Calculated properties

| compound | symmetry | functional | remark | result |
|---|---|---|---|---|
| Sr2BiTaO6 | P21/c | DD-r²SCANH with spin-orbit coupling | - | excess of the least direct gap over the band gap by DD-r2SCANH 0.10 eV |
| ZrOsTe | F-43m | DFT-PBE | - | computed band gap 0.00 eV |
| Na4Ga3Ge3O12Cl | P-43n | DFT (r2SCAN) | without LO-TO splitting | highest zone-center phonon frequency 877 cm⁻¹ |
| CdBeSiO4 | I-4 | r²SCAN, of the electrons alone, at long wavelengths | - | refractive index 1.755; birefringence 0.035 |
| monoclinic TiSiS$_4$ | C2/m, no. 12 | r²SCAN+rVV10 | - | volume 21.0 Å³ per atom |
| trigonal Li$_2$Mg$_4$Hf$_9$N$_{14}$ | P-3m1, no. 164 | DFT (r2SCAN) | - | formation energy -1.67 eV per atom |
| orthorhombic Sn$_3$O$_4$ | Pccn, no. 56 | r²SCAN with independent particles and HSE06's gap, where absorption reaches 1 per μm | 0.63 eV above the gap | photon energy at which absorption reaches 1 per μm 3.36 eV |
| YRhSi3 | I4mm | DFT (r2SCAN) | - | phonon-limited resistivity at 300 K along the best direction in r2SCAN 25.94 μΩ cm; ratio of the highest to the lowest resistivity by direction in r2SCAN 1.14; phonon-limited resistivity at 77 K by Ziman's formula in r2SCAN 3.60 μΩ cm; rise of the phonon-limited resistivity with temperature at 300 K in r2SCAN 0.383 % per K; Drude lifetime of the electrons at 300 K in r2SCAN 9.2 fs; plasma energy in r2SCAN 4.43 eV |
| orthorhombic RbCdScSe$_3$ | Cmcm, no. 63 | DFT-PBEsol | - | formation energy -1.23 eV per atom |
| rhombohedral Li$_7$Ba$_2$Au | R3m, no. 160 | r²SCAN+rVV10 | - | highest vibration at Γ, without the longitudinal shift 358 cm⁻¹; lowest optical vibration 21 cm⁻¹; frequency of Ba in step with its own copies 47 cm⁻¹ |
| tetragonal MgPt$_2$Ga | P4/mmm, no. 123 | DFT (r2SCAN) | - | share of sunlight that a flat surface absorbs 36 %; plasmonic quality −ε1/ε2 at 800 nm 0.88; reflectance at 800 nm 65 %; transmittance of daylight through a film 10 nm thick 34 %; contrast of the reflectance between polarisations at 800 nm 37 points |
| orthorhombic K$_2$NiTe$_2$ | Immm, no. 71 | derived from perturbation theory for the dielectric response (r²SCAN) | - | largest principal refractive index 3.20; mean Born charge of Ni 0.03 e |
| RbGaH4 | P4/nmm | DFT-PBEsol | - | net magnetic moment 0.00 μB per atom |
| rhombohedral Bi$_2$TeCl | R-3m, no. 166 | r²SCAN+rVV10 | - | density 7.16 g/cm³; energy above competing phases 21 meV/atom; cohesive energy 2.74 eV/atom |
| LuCu2Se2I | R-3m | a calculation of effective masses (r²SCAN on HSE06's structure, without spin-orbit coupling) | - | hole mass in the lightest direction 0.578 mₑ; hole mass in the heaviest direction 0.865 mₑ; holes' distance to the next band at their edge 0.00 eV |
| trigonal SrCa$_2$Sb$_2$ | P-3m1, no. 164 | r²SCAN+rVV10 | without LO-TO splitting | highest zone-center phonon frequency 196 cm⁻¹ |
| rhombohedral SrSiF$_6$ | R-3m, no. 166 | hybrid DFT (HSE06) | - | computed band gap 10.20 eV |
| cubic LiRh$_2$Ga | Fm-3m, no. 225 | DFT (r2SCAN) | - | net magnetic moment 0.00 μB per atom |
| triclinic Tc$_4$O$_{11}$F$_6$ | P-1, no. 2 | DFT (r2SCAN) | - | net magnetic moment 0.00 μB per atom |
| monoclinic Ge$_4$Te$_2$SeS | Cm, no. 8 | rev-vdW-DF2 | - | formation energy -0.17 eV per atom |
| tetragonal HgZnSe$_2$ | P-4m2, no. 115 | DFT (r2SCAN) | - | electronic permittivity by r2SCAN 9.15 |
| hexagonal YRu$_3$B$_2$ | P6/mmm, no. 191 | DFT (r2SCAN) | - | highest vibration at Γ, without the longitudinal shift 609 cm⁻¹; lowest optical vibration 35 cm⁻¹; frequency of Y in step with its own copies 116 cm⁻¹ |
| hexagonal Hf$_2$Se | P6$_3$/mmc, no. 194 | r²SCAN+D4 | - | density 11.62 g/cm³; energy above competing phases -39 meV/atom; states at Fermi level 0.35 per eV per atom |
| RhTe | Fm-3m | DFT (r2SCAN) | - | share of sunlight that a flat surface absorbs 24 %; plasmonic quality −ε1/ε2 at 633 nm 0.96; reflectance at 633 nm 70 %; share of daylight that a film 10 nm thick passes 31 % |